Computed values

| crystal | symmetry | case | functional | result |
|---|---|---|---|---|
| Lu3Co6Ni2Ga | P63/mmc | - | PBE | lattice constant a 4.932 Å; lattice constant c 16.25 Å |
| Fe2PtNi9 intermetallic | Cmmm, orthorhombic | uniaxial strain ε = +1.6% along [100] | PBEsol | net magnetic moment 0.9 μB/atom |